DFT results

transition-state theory on rev-vdW-DF2//r2SCAN+rVV10 gives tetrakis(dimethylamido)hafnium adsorbed on a full inhibitor layer of butyltrihydroxysilane (bound by Si(nBu)(OH)3 + H* → SiC4H11O2* + H2O; 2.8 per nm²), less one molecule per cell, on amorphous SiO2 with 4.1 OH/nm² (in-plane cell area 1.45 nm²) (remark: not checked against measurements; a better pose may have been missed; one patch of a glass that a learned potential made; the slab has a lower form; with estimated vibrations) a base-10 logarithm of the rate constant for desorption of the intact molecule in s⁻¹ at 150 °C of 12.6.
transition-state theory on optB88-vdW//r2SCAN+rVV10 gives SiH2I2 adsorbed on a full inhibitor layer of butanethiol (bound by BuSH → C4H9S* + ½ H2; 5.6 per nm²), less one molecule per cell, on bare TiN(100) (1.78 nm² cell) (remark: not checked against measurements; the reference layer relaxed to a lower form; with estimated vibrations) a base-10 logarithm of the rate constant for desorption of the intact molecule in s⁻¹ at 250 °C of 12.9.
transition-state theory on rev-vdW-DF2//r2SCAN+rVV10 gives tetrakis(tert-butoxo)hafnium adsorbed on a full inhibitor layer of butylphosphonic acid (bound by BuPO3H2 + OH* → PC4H10O3* + H2O; 3.3 per nm²) on amorphous HfO2 with 6.7 OH/nm² (in-plane cell area 1.19 nm²) (remark: not checked against measurements; crowded by its periodic images; one patch of a glass that a learned potential made; with estimated vibrations) a base-10 logarithm of the rate constant for desorption of the intact molecule in s⁻¹ at 150 °C of 11.7.
transition-state theory on optB88-vdW//r2SCAN+rVV10 predicts that Mo(CO)6 adsorbed on a full inhibitor layer of 1-hexyne (bound by BuCCH → C6H9* + ½ H2; 5.9 per nm²), less one molecule per cell, on clean Mo(110) (in-plane cell area 1.54 nm²) (remark: not checked against measurements; with estimated vibrations) has a base-10 logarithm of the rate constant for desorption of the intact molecule in s⁻¹ at 150 °C of 10.5, a base-10 logarithm of the rate constant for desorption of the intact molecule in s⁻¹ at 250 °C of 11.7 and a base-10 logarithm of the rate constant for desorption of the intact molecule in s⁻¹ at 350 °C of 12.4.